1. the reaction MoO2F2(g) + H2O(g) → Mo(s) + 3/2 O2(g) + 2 HF(g): RPBE//rev-vdW-DF2 (remark: this method missed its lab check, putting depositions too far uphill) E_elec(products) − E_elec(reactants) 7.80 eV, free energy change of the reaction at 200 °C, 1 bar of each gas 6.83 eV, free energy change of the reaction at 300 °C, 1 bar of each gas 6.64 eV, free energy change of the reaction at 400 °C, 1 bar of each gas 6.45 eV